First-principles data

LDA predicts that a neutral vacancy on the Al sublattice (V$_{Al}$) in Ni$_{2}$ZnAl$_{2}$ in P$\bar{3}$m1 (30-atom supercell) has a density of states within about 0.4 eV of the Fermi level of 0.463 states/eV per atom. mBEEF gives Ta$_{3}$W$_{2}$Mo$_{2}$P$_{7}$ in P3m1 a density of states within about 0.4 eV of the Fermi level of 0.345 states/eV per atom. r²SCAN predicts that a neutral Pt-on-Ge antisite (Pt$_{Ge}$) (site 1 of 2) in PtGe$_{2}$ (platinum digermanide) in P$\bar{1}$ (36-atom supercell) has a density of states within about 0.4 eV of the Fermi level of 0.381 states/eV per atom. r2SCAN+SOC gives a neutral Cu-on-Sb antisite (Cu$_{Sb}$) (site 1 of 2) in Pd$_{12}$CuSb$_{3}$ in P4/mmm (32-atom supercell) a density of states within about 0.4 eV of the Fermi level of 0.710 states/eV per atom. HSE06 gives a neutral Cr-on-Ti antisite (Cr$_{Ti}$) (site 3 of 4) in WTi$_{8}$CrC$_{10}$ in C2/m (40-atom supercell) a density of states within about 0.4 eV of the Fermi level of 0.141 states/eV per atom, a spin polarisation near the Fermi level of 8.60 %, a net spin moment of the cell of 7.747 μB and a largest spin moment on one atom of 2.450 μB. GGA-PBEsol predicts that a neutral vacancy on the Sn sublattice (V$_{Sn}$) in Rh$_{6}$In$_{3}$B$_{2}$Sn$_{2}$ in P$\bar{6}$2m (26-atom supercell) has a density of states within about 0.4 eV of the Fermi level of 0.486 states/eV per atom. SG4 predicts that Ba$_{3}$Sr$_{3}$Ir$_{3}$AlGa$_{2}$ in Cm has a density of states within about 0.4 eV of the Fermi level of 0.830 states/eV per atom and an energy of mixing from BaSrIrGa and BaSrIrAl in the R3m structure of -1.084 meV/atom. HISS predicts that Pb at the Ga position (Pb$_{Ga}$) (site 2 of 3) in Mg$_{2}$NiGa$_{8}$ in Cmmm (1/24 substitution) has a density of states within about 0.4 eV of the Fermi level of 0.300 states/eV per atom. r2SCAN+D3(BJ) gives NbMoS2Se2 in P-6m2 a density of states within about 0.4 eV of the Fermi level of 0.467 states/eV per atom. rev-vdW-DF2 gives Ca$_{2}$Pt$_{2}$Pd$_{2}$P$_{3}$ in I$\bar{4}$m2 a density of states within about 0.4 eV of the Fermi level of 0.392 states/eV per atom. GGA-PBEsol gives La$_{4}$FeNiO$_{8}$ in C2/m a density of states within about 0.4 eV of the Fermi level of 0.318 states/eV per atom, a spin polarisation near the Fermi level of -61.32 % and a largest spin moment on one atom of 3.109 μB. rev-vdW-DF2 gives an ultrathin sheet of Ni$_{3}$GaTe$_{2}$ a density of states within about 0.4 eV of the Fermi level of 0.627 states/eV per atom.